[r2SCAN+rVV10] fluorinated m-HfO2(001) (7.6 bridging F nm⁻²) after exchange of 3.8 O nm⁻² for 2 F apiece, surface unit cell of 1.05 nm² (remark: the starting surface has a lower form): mean QTAIM (Bader) atomic charge of added F bonded to 2 Hf = -0.74 e, average F–Hf distance for added F with 2 bonded Hf neighbours = 2.067 angstrom
[r2SCAN+rVV10] initially unpassivated, dimerized silicon (100) in the buckled p(2×2) structure, after taking up 6.8 HCl per nm² by adsorption, surface unit cell of 1.18 nm² (remark: a rebuilt layer, which a real surface needn't reach): mean QTAIM (Bader) atomic charge of added H bonded to 1 Si = -0.65 e, average H–Si distance for added H with 1 bonded Si neighbours = 1.484 angstrom